{"compound": "trigonal ordered Sc0.25Ga0.5Al0.25N", "space_group": "P3m1", "system": "-4.5% biaxial strain in the (0001) plane, other dimensions held", "method": "OFR2", "elastic strain energy [meV/atom]": 72.73, "direction-averaged in-plane stress σ_ip (positive for tension) [GPa]": -23.27}
{"compound": "2H-silicon carbide", "system": "-1.6% uniaxial strain along [1-100]", "method": "DFT-r2SCAN", "elastic strain energy [meV/atom]": 4.327, "uniaxial stress (tension positive) [GPa]": -8.348}
{"compound": "hexagonal ordered Si0.5Ge0.5", "space_group": "P63mc", "system": "+1% biaxial strain in the (10-10) plane", "method": "DFT-PBEsol", "elastic strain energy [meV/atom]": 2.431, "direction-averaged in-plane stress σ_ip (positive for tension) [GPa]": 1.807}
{"compound": "tetragonal CuPt2W", "space_group": "P4/mmm", "system": "-0.75% biaxial strain in the (100) plane", "method": "PET-OMAD-S (machine-learned potential)", "elastic strain energy [meV/atom]": 1.852, "direction-averaged in-plane stress σ_ip (positive for tension) [GPa]": -2.848}
{"compound": "trigonal Mg5S2Te4Zn", "space_group": "P3m1", "system": "+2.4% biaxial strain in the (0001) plane", "method": "DFT-r2SCAN", "elastic strain energy [meV/atom]": 8.353, "direction-averaged in-plane stress σ_ip (positive for tension) [GPa]": 1.866}
{"compound": "rhombohedral Al2BaBi2O7", "space_group": "R32", "system": "-0.75% biaxial strain in the (0001) plane", "method": "DFT-r2SCAN", "elastic strain energy [meV/atom]": 0.892, "direction-averaged in-plane stress σ_ip (positive for tension) [GPa]": -1.078}
{"compound": "C11b PdTi2", "system": "-1.5% uniaxial strain along [100]", "method": "PET-OMAD-S (machine-learned potential)", "elastic strain energy [meV/atom]": 0.824, "uniaxial stress (tension positive) [GPa]": -1.059}
{"compound": "rhombohedral AlInO3", "space_group": "R3m", "system": "-1.2% biaxial strain in the (11-20) plane", "method": "SevenNet-0+D3(BJ) (machine-learned potential)", "elastic strain energy [meV/atom]": 2.738, "direction-averaged in-plane stress σ_ip (positive for tension) [GPa]": -3.299}
{"compound": "monoclinic Ca2F8Sn", "space_group": "C2/m", "system": "+1.5% shear strain between [010] and [001]", "method": "DFT-r2SCAN", "elastic strain energy [meV/atom]": 0.156, "shear stress τ [GPa]": 0.240}
{"compound": "In3Al2As5", "space_group": "R3m", "system": "+4.5% uniaxial strain along [0001]", "method": "DFT-PBEsol", "elastic strain energy [meV/atom]": 16.25, "uniaxial stress (tension positive) [GPa]": 4.458}
{"compound": "monoclinic FH2K2Na", "space_group": "Cm", "system": "+2.4% biaxial strain in the (001) plane, other dimensions held", "method": "DFT-PBEsol", "elastic strain energy [meV/atom]": 3.180, "direction-averaged in-plane stress σ_ip (positive for tension) [GPa]": 1.102}
{"compound": "rhombohedral As3In7P2Sb2", "space_group": "R3m", "system": "-2.25% uniaxial strain along [1-100], other dimensions held", "method": "DFT-PBEsol", "elastic strain energy [meV/atom]": 4.005, "uniaxial stress (tension positive) [GPa]": -2.058}
{"compound": "monoclinic Ga2PtRh3", "space_group": "P2/m", "system": "+1% biaxial strain in the (001) plane", "method": "MACE-MPA-0 (machine-learned potential)", "elastic strain energy [meV/atom]": 2.802, "direction-averaged in-plane stress σ_ip (positive for tension) [GPa]": 3.051}
{"compound": "triclinic F2NiO2", "space_group": "P-1", "system": "+2.4% uniaxial strain along [010], other dimensions held", "method": "rVV10", "elastic strain energy [meV/atom]": 1.795, "uniaxial stress (tension positive) [GPa]": 2.074}
{"compound": "orthorhombic Ge5La", "space_group": "Immm", "system": "+2.25% biaxial strain in the (100) plane, other dimensions held", "method": "PET-OMat-S (machine-learned potential)", "elastic strain energy [meV/atom]": 9.320, "direction-averaged in-plane stress σ_ip (positive for tension) [GPa]": 2.985}
{"compound": "Ga2SiS", "space_group": "I-42d", "system": "+1% uniaxial strain along [100]", "method": "DFT-r2SCAN", "elastic strain energy [meV/atom]": 0.474, "uniaxial stress (tension positive) [GPa]": 0.713}
{"compound": "L12 AgPt3", "system": "+1.6% uniaxial strain along [001], other dimensions held", "method": "EAM (force field)", "elastic strain energy [meV/atom]": 3.634, "uniaxial stress (tension positive) [GPa]": 4.673}
{"compound": "CuAlGaS3Br", "space_group": "Cm", "system": "+1.5% shear strain between [001] and [010]", "method": "DFT-r2SCAN", "elastic strain energy [meV/atom]": 0.424, "shear stress τ [GPa]": 0.422}
{"compound": "2H-tungsten disulphide", "space_group": "P63/mmc", "system": "+1% uniaxial strain along [11-20]", "method": "optB88-vdW", "elastic strain energy [meV/atom]": 1.252, "uniaxial stress (tension positive) [GPa]": 2.123}
{"compound": "sphalerite (zinc sulphide)", "system": "+4.5% shear strain between [110] and [001]", "method": "DFT-PBEsol", "elastic strain energy [meV/atom]": 5.920, "shear stress τ [GPa]": 2.178}
{"compound": "Heusler Fe2SnTi", "space_group": "Fm-3m", "system": "+1.8% shear strain between [001] and [110]", "method": "DFT-r2SCAN", "elastic strain energy [meV/atom]": 1.766, "shear stress τ [GPa]": 2.340}
{"compound": "orthorhombic GeO2 (germania)", "space_group": "Ima2", "system": "-2% uniaxial strain along [100]", "method": "r2SCAN+SOC", "elastic strain energy [meV/atom]": 1.044, "uniaxial stress (tension positive) [GPa]": -0.806}
{"compound": "BeZn3S4", "space_group": "P-43m", "system": "+1.6% uniaxial strain along [001], other dimensions held", "method": "DFT-PBEsol", "elastic strain energy [meV/atom]": 1.463, "uniaxial stress (tension positive) [GPa]": 1.855}
{"compound": "orthorhombic BrF4I3Rb4", "space_group": "Amm2", "system": "+0.5% uniaxial strain along [001]", "method": "DFT-r2SCAN", "elastic strain energy [meV/atom]": 0.113, "uniaxial stress (tension positive) [GPa]": 0.245}
{"compound": "monoclinic ordered Ga0.25Al0.75N", "space_group": "Cm", "system": "-1.5% biaxial strain in the (001) plane, other dimensions held", "method": "PET-OMAD-S (machine-learned potential)", "elastic strain energy [meV/atom]": 6.985, "direction-averaged in-plane stress σ_ip (positive for tension) [GPa]": -7.204}
{"compound": "monoclinic SrAl4O7 (strontium dialuminate)", "space_group": "C2/c", "system": "-2% uniaxial strain along [010]", "method": "rigid-ion Morse (force field)", "elastic strain energy [meV/atom]": 2.037, "uniaxial stress (tension positive) [GPa]": -2.575}
{"compound": "zincblende beryllium selenide", "space_group": "F-43m", "system": "+1.2% biaxial strain in the (111) plane", "method": "DFT-PBEsol", "elastic strain energy [meV/atom]": 2.177, "direction-averaged in-plane stress σ_ip (positive for tension) [GPa]": 2.191}
{"compound": "tetragonal AgAlMg2Se4", "space_group": "I-42m", "system": "+1.6% biaxial strain in the (001) plane", "method": "BEEF-vdW", "elastic strain energy [meV/atom]": 1.814, "direction-averaged in-plane stress σ_ip (positive for tension) [GPa]": 0.683}
{"compound": "rhombohedral PbSSeSn", "space_group": "R3m", "system": "+1.6% uniaxial strain along [1-100]", "method": "vdW-DF2", "elastic strain energy [meV/atom]": -0.975, "uniaxial stress (tension positive) [GPa]": -0.461}
{"compound": "monoclinic CdCu2GeSe3Te", "space_group": "Cm", "system": "+1% uniaxial strain along [010], other dimensions held", "method": "DFT (LDA)", "elastic strain energy [meV/atom]": 0.776, "uniaxial stress (tension positive) [GPa]": 1.033}
{"compound": "scheelite-type calcium molybdate", "system": "+1% biaxial strain in the (110) plane, other dimensions held", "method": "DFT-r2SCAN", "elastic strain energy [meV/atom]": 1.512, "direction-averaged in-plane stress σ_ip (positive for tension) [GPa]": 1.821}
{"compound": "tetragonal ordered ZrSi0.5Ge0.5O4", "space_group": "I-4m2", "system": "+1% biaxial strain in the (110) plane", "method": "SevenNet-l3i5 (machine-learned potential)", "elastic strain energy [meV/atom]": 2.066, "direction-averaged in-plane stress σ_ip (positive for tension) [GPa]": 2.806}